First-principles data

We ran B2GP-PLYP-D3(BJ)//ωB97X-D3(BJ) on the gas-phase ion-pair formation e⁻ + AgH → Ag⁺ + H⁻ + e⁻ (remark: not checked against measurements) and found that its 0 K thermochemical threshold energy is 9.20 eV. We ran B2GP-PLYP-D3(BJ)//ωB97X-D3(BJ) on the gas-phase ion-pair formation e⁻ + GeF4(NCMe) → GeF3(NCMe)⁺ + F⁻ + e⁻ (NCMe: acetonitrile) (remark: not checked against measurements) and found that its 0 K thermochemical threshold energy is 8.61 eV. We ran B2GP-PLYP-D3(BJ)//ωB97X-D3(BJ) on the gas-phase dissociative electron attachment e⁻ + W(CO)4(NCMe) → W(CO)3(NCMe)⁻ + CO (NCMe: acetonitrile) (remark: not checked against measurements) and found that its 0 K thermochemical threshold energy is 0.35 eV. We ran B2GP-PLYP-D3(BJ)//ωB97X-D3(BJ) on the formation of the TaFCl2⁺/Cl⁻ ion pair in electron collisions with free TaFCl3 molecules (remark: not checked against measurements) and found that its 0 K thermochemical threshold energy is 8.49 eV. When the gas-phase dissociative ionization e⁻ + AsHF2 → AsF2 + H⁺ + 2 e⁻ is calculated with B2GP-PLYP-D3(BJ)//ωB97X-D3(BJ) (remark: not checked against measurements), the 0 K thermochemical threshold energy is 16.34 eV. We ran ωB97M-V//ωB97X-D3(BJ) on the EI fragmentation PtF + e⁻ → F⁺ + Pt + 2e⁻ in the gas phase (remark: not checked against measurements; a ground state's spin is unsure) and found that its 0 K thermochemical threshold energy is 21.04 eV. We ran PBE0-D3(BJ)//ωB97X-D3(BJ) on the gas-phase dissociative electron attachment e⁻ + InBr3(CO) → InBr2(CO)⁻ + Br (remark: not checked against measurements) and found that its 0 K thermochemical threshold energy is 0.08 eV. We ran r²SCAN-D4//ωB97X-D3(BJ) on the gas-phase dissociative electron attachment e⁻ + IrCp(N2) → IrCp⁻ + N2 (remark: not checked against measurements) and found that its 0 K thermochemical threshold energy is 0.65 eV.